the SrO2 (001) (I4/mmm)/La2Sn2O7 (100) (Fd-3m) heterojunction was studied in r²SCAN+rVV10 with HSE06 band edges, where its band offset VBM(film) − VBM(substrate) equals 0.521 eV and its band offset CBM(film) − CBM(substrate) equals 0.784 eV.
Within r²SCAN+rVV10 with HSE06 band edges, the GaAs (100) (F-43m)/YCuS2 (100) (Pnma) heterojunction is found to have a band offset VBM(film) − VBM(substrate) of 1.52 eV and a band offset CBM(film) − CBM(substrate) of 0.173 eV.